Simulation summary

compound	symmetry	system	method	remark	thin-film resistivity at 295 K and 5 nm thickness [μΩ-cm]	thin-film resistivity at 295 K and 10 nm thickness [μΩ-cm]	thin-film resistivity at 295 K and 20 nm thickness [μΩ-cm]
Li5Ni3N3	P-62m	(0001) top surface, current in that plane and perpendicular to [11-20], single crystal with fully diffuse surfaces	r2SCAN + a Boltzmann size-effect model	not checked against measurements; its bulk resistivity comes from a calculation that missed its lab check	804	419	227